First-principles data

As1 In1, Zn_In, with the pure elements as reservoirs by rev-vdW-DF2 with HSE06 band edges (remark: not checked against measurements) => defect formation enthalpy with the Fermi energy at midgap 0.39 eV, preferred defect charge q with the electron chemical potential at mid-gap -1 e